Simulation summary

When L12 PtFe3 (under uniaxial strain of -2% in the [001] direction) is calculated with MEAM (force field), the E_strain is 1.119 meV atom⁻¹ and the longitudinal stress in uniaxial tension (+) or compression (−) is -1.317 GPa. We ran DFT (PBE) on monoclinic Ni2OTe [P2_1/m] and found that its mean distance d_avg of the 3 nearest atoms from the Ni site is 2.155 angstrom.